Calculated properties

According to DFT (r2SCAN), CaCu5-type LaNi5 in P6/mmm has a magnetization M of 0.3 μB/atom. At the SevenNet-0 (machine-learned potential) level, Zr3HfSb2As2 in P-6m2 shows a heat of formation of -0.9 eV per atom.